{"formula": "Na2KCl3", "sg": "Immm, no. 71", "xc": "DFT-PBEsol", "volume [Å³/atom]": 25}
{"formula": "MoWO4", "sg": "P-6m2, no. 187", "xc": "rev-vdW-DF2", "remark": "without LO-TO splitting", "highest zone-center phonon [cm-1]": 716}
{"formula": "WZrS2Te2", "sg": "P-6m2", "xc": "optB88-vdW", "density of states within about 0.2 eV of the Fermi level [states/eV per atom]": 0.609}
{"formula": "PbLi8GeO8", "sg": "Amm2, no. 38", "xc": "DFT (LDA)", "remark": "doubtful: it includes the strain energy of another functional's geometry", "formation energy [eV/atom]": -2.0}